Computed values

Within HSE06+D3(BJ), TaWMoSe₆ in Cm (remark: doubtful: it includes the strain energy of another functional's geometry) is found to have a heat of formation of -0.75 eV atom⁻¹.
Cs₂Rh₂Se₃S in Cm was studied in MACE-MPA-0 (machine-learned potential), where its heat of formation equals -0.64 eV atom⁻¹.
Within hybrid DFT (HSE06), Ti₂W₁₀AlCu₃ in Fmm2 is found to have a heat of formation of 0.25 eV atom⁻¹.
Within DFT (PBEsol), Zr₈N₂O in C2/m is found to have a heat of formation of -1.28 eV atom⁻¹.
Within DFT (r2SCAN), SrTa4O11 in P6322 is found to have a heat of formation of -3.22 eV atom⁻¹.
CuPdAu₇ in P312 was studied in rMS-RPBEl, where its heat of formation equals -0.04 eV atom⁻¹.
Ca₃Zn₂Cd₂ in Immm was studied in optB88-vdW, where its heat of formation equals -0.35 eV atom⁻¹.
Within DFT (r2SCAN), Ti₈AlGa₅ in C2/m is found to have a heat of formation of -0.49 eV atom⁻¹.